Computed values

Crystal	System	Theory	Remark	Segregation energy at the most stable site, relative to a substitutional site in bulk Rh (negative = favorable segregation) [eV]
indium at the coincidence-lattice interface of rhodium (111) with the titanium-terminated (111) face of TiN	area per solute 1.00 nm², supercell with 16:13 surface cells, rotation angle 13.9°, in-plane strains in TiN of -0.4% and -0.4%	PBEsol	not checked against measurements; an idealized interface, with no sites tried inside the TiN	-0.26
tin at the coincidence-lattice interface of rhodium (111) with the tantalum-terminated (0001) face of WC-type TaN	area per solute 1.00 nm², supercell with 16:13 surface cells, rotation angle 13.9°, in-plane strains in TaN of 1.5% and 1.5%	PBEsol	not checked against measurements; an idealized interface, with no sites tried inside the TaN	-0.28
interfacial Pt in the Rh(111)/Al2O3(0001) coincidence interface (alpha polymorph of Al2O3, Al-terminated)	area per solute 0.75 nm², supercell with 3:1 surface cells, rotation angle 30°, in-plane strains in Al2O3 of -2.2% and -2.2%	r²SCAN	not checked against measurements; an idealized interface, with no sites tried inside the Al2O3; the cell's two interfaces act on each other across the thin layer; the host has moments that may be an artifact	0.02